First-principles data

With PET-OMat-S (machine-learned potential), we obtain for EuGe₂Pd₂ (space group P4/nmm, no. 129) (ε_biax = -1.5% in the (110) plane) a volume per atom of 20 Å^3/atom.